DFT results

## monoclinic KRbCd2Rh2Cl12 (space group C2, No. 5)
DFT (PBEsol) results
remark: doubtful
harmonic average of the effective mass of holes over crystal directions: 3.213 m0

## orthorhombic IrF4 (space group Fdd2, No. 43), biaxially strained by +1% in the (100) plane, cell otherwise fixed
HSE06 hybrid DFT results
magnetization M: 0.2 μB/atom

## Ba4SnF10 (space group I4/m)
BLYP results
computed VBM–CBM gap: 4.9 eV

## cubic perovskite SrTaO3 (space group Pm-3m), +1.5% biaxial strain in the (110) plane
HSE06 hybrid DFT results
density of states within about 0.2 eV of the Fermi energy: 0.191 states/eV per atom
strain-induced change in total energy: 5.904 meV per atom
mean in-plane stress σ_∥ (positive = tensile): 4.727 GPa